When a Si atom occupying a Pt lattice site in MnPt in P4/mmm (substituted fraction x = 1/16) is calculated with r2SCAN, the net spin magnetisation per cell is 0.004 μB.

We ran PBEsol on a neutral vacancy on the Sc sublattice in AlInN<sub>4</sub>Sc<sub>2</sub> in P4/mmm (32 atoms/cell) (remark: doubtful: the moment doesn't fit the electron count, so bands are partly filled on this k-mesh) and found that its net spin magnetisation per cell is 0.668 μB and its maximum local spin moment is 0.214 μB.

We ran AM05 on a neutral vacancy on the O sublattice (site 1 of 7) in Cu<sub>3</sub>Ge<sub>5</sub>K<sub>2</sub>O<sub>14</sub> in P-1 (48 atoms/cell) and found that its net spin magnetisation per cell is 3.999 μB and its maximum local spin moment is 0.560 μB.

When Sc substituting for Mg in MgMoN2 in P63/mmc (1 in 8) is calculated with r2SCAN (remark: doubtful: the moment doesn't fit the electron count, so bands are partly filled on this k-mesh), the net spin magnetisation per cell is 0.876 μB and the maximum local spin moment is 0.092 μB.

When an In atom occupying a Sn lattice site in strontium orthostannate (Sr<sub>2</sub>SnO<sub>4</sub>) in Pbam (substituted fraction x = 1/4) is calculated with r2SCAN, the net spin magnetisation per cell is 1 μB and the maximum local spin moment is 0.182 μB.

When a vanadium atom occupying a Mo lattice site in 2H-molybdenum diselenide (25% V substitution) is calculated with LDA+U, the net spin magnetisation per cell is 0.975 μB and the maximum local spin moment is 1.114 μB.

When a P atom occupying a Se lattice site in magnesium selenide (MgSe) in P4<sub>2</sub>/mnm (substituted fraction x = 1/16) is calculated with MS2, the net spin magnetisation per cell is 1 μB and the maximum local spin moment is 0.316 μB.

We ran r2SCAN on a neutral vacancy on the Mn sublattice in Ba<sub>2</sub>MnS<sub>3</sub> in Pnma (48 atoms/cell) (remark: not the ground state) and found that its net spin magnetisation per cell is 33 μB and its maximum local spin moment is 4.270 μB.

When a Mn atom occupying a Zn lattice site (site 3 of 3) in 6H-zinc sulphide (substituted fraction x = 1/18) is calculated with r2SCAN, the net spin magnetisation per cell is 5 μB and the maximum local spin moment is 4.321 μB.

When a Sn atom occupying an As lattice site (site 4 of 4) in As<sub>2</sub>GaIn<sub>2</sub>P in Pm (substituted fraction x = 1/8) is calculated with HSE06 (remark: doubtful), the net spin magnetisation per cell is 0.000 μB and the maximum local spin moment is 0.000 μB.

When Ge substituting for Al (site 1 of 2) in InAl2P3 in R3 (1 in 16) is calculated with Hartree-Fock, the net spin magnetisation per cell is 1 μB and the maximum local spin moment is 0.190 μB.

We ran PBEsol on a Ti atom occupying a Cu lattice site in wurtzite-stannite Cu<sub>2</sub>MgS<sub>4</sub>Si (substituted fraction x = 1/8) and found that its net spin magnetisation per cell is 2.962 μB and its maximum local spin moment is 1.489 μB.

When a Bi atom occupying a Sr lattice site in double perovskite strontium aluminum tantalate in Fm-3m (substituted fraction x = 1/8) is calculated with OFR2, the net spin magnetisation per cell is 0.996 μB and the maximum local spin moment is 0.448 μB.

We ran HSE06 on an In atom occupying a Sn lattice site in AgMn<sub>2</sub>Se<sub>4</sub>Sn in I-42m (substituted fraction x = 1/4) and found that its net spin magnetisation per cell is 0.523 μB and its maximum local spin moment is 4.355 μB.

We ran LDA on a neutral vacancy on the Sr sublattice in strontium disulfide (SrS<sub>2</sub>) in C2/c (24 atoms/cell) and found that its net spin magnetisation per cell is 0.002 μB and its maximum local spin moment is 0.000 μB.

We ran TASK on a neutral Se antisite on the Cr site in CrSbSe in P2<sub>1</sub>3 (24 atoms/cell) and found that its net spin magnetisation per cell is 22 μB and its maximum local spin moment is 3.643 μB.

We ran HLE16 on a neutral Tl interstitial in MgTlF3 in Pm-3m (40-atom cell) (remark: doubtful) and found that its net spin magnetisation per cell is 0.332 μB and its maximum local spin moment is 0.069 μB.

We ran r2SCAN on an Au atom occupying a Zn lattice site in zinc thiogallate (ZnGa<sub>2</sub>S<sub>4</sub>) in P-42m (substituted fraction x = 1/4) and found that its net spin magnetisation per cell is 1 μB and its maximum local spin moment is 0.213 μB.

We ran r2SCAN+rVV10 on a Ga atom occupying a Pb lattice site in BaHf<sub>2</sub>O<sub>6</sub>Pb in Amm2 (substituted fraction x = 1/4) and found that its net spin magnetisation per cell is 1 μB and its maximum local spin moment is 0.216 μB.

We ran r2SCAN on a neutral Ga-on-P antisite in Ga4PAsSb2 in Pmm2 (32-atom cell) (remark: doubtful) and found that its net spin magnetisation per cell is 0.296 μB and its maximum local spin moment is 0.040 μB.

We ran r2SCAN+D3(BJ) on a neutral Hf interstitial in Hf<sub>2</sub>S<sub>5</sub>Se<sub>3</sub>Sn<sub>2</sub> in P3m1 (48 atoms/cell) (remark: doubtful) and found that its net spin magnetisation per cell is 0.444 μB and its maximum local spin moment is 0.039 μB.

When a Pb atom occupying a Bi lattice site (site 1 of 2) in BiMgO<sub>3</sub> in R3 (25% Pb substitution) is calculated with LAK, the net spin magnetisation per cell is 1 μB and the maximum local spin moment is 0.186 μB.

When neutral interstitial H in CdMgS<sub>6</sub>Zn<sub>4</sub> in P3m1 (36 atoms/cell) is calculated with r2SCAN+D3(BJ) (remark: doubtful: the moment doesn't fit the electron count, so bands are partly filled on this k-mesh), the net spin magnetisation per cell is 0.875 μB and the maximum local spin moment is 0.164 μB.

When a Hf atom occupying a Ni lattice site in ilmenite-type nickel(II) titanate (substituted fraction x = 1/8) is calculated with PBEsol+SOC (remark: not the ground state), the net spin magnetisation per cell is 11.98 μB, the maximum local spin moment is 1.394 μB and the magnitude of the largest atomic orbital magnetic moment is 0.147 μB.